Computed values

DFT-r2SCAN gives Si: the Si(001) surface with 1 B, 2 Cl and 1 H added, structure 5feb51 an E_rel (start = 0) of 0.40 eV.